First-principles data

When the aqueous cleavage of the Si-N bond of SiH2(NH2)-NHSiH3 (a cluster model of hydrogen-rich nitride or polysilazane) by HF2⁻ (3 further explicit waters, etchant at 1 mol/L, associative path) is calculated with DLPNO-CCSD(T)/CBS//B3LYP-D4 plus ωB97M-V/SMD solvation (remark: this method missed its lab check; no saddle was found, so a constrained structure stands in for it), the Gibbs energy of the fourth transition state relative to the separated reactants (Si-N breaks, 25 °C) is -0.5 kJ/mol. When the gas-phase dissociation SiPhCl3⁻ → SiCl3⁻ + Ph is calculated with ωB97M-V//ωB97X-D3(BJ) (remark: not checked against measurements), the dissociation energy at 0 K is 1.77 eV.